Calculated properties

r2SCAN run on vacancy-compensated Er-doped HfO2 (monoclinic, P21/c) with 6.25% Er on cation sites and 1.56% vacancies on O sites, in-plane lattice fixed to the polar phase's (111) plane at 0% biaxial strain, most stable orientation of this phase, one Hf30Er2O63 special quasirandom structure (remark: not checked against measurements; the monoclinic phase is strongly distorted) finished: energy relative to the polar Pca21 film = 23.4 meV per formula unit
r²SCAN on HSE06 geometries run on C in Fd-3m, Se on C's site, charge +1, spin 1/2, about Cs symmetry, nucleus: C with 4 C at 1.54 to 1.57 Å, 2.93 Å from the atom with the most spin (remark: in a test radical the isotropic part was over 25% off the all-electron value) finished: isotropic ¹³C hyperfine coupling a = 38.2 MHz, axial ¹³C hyperfine coupling b (A∥ = a + 2b) = 1.03 MHz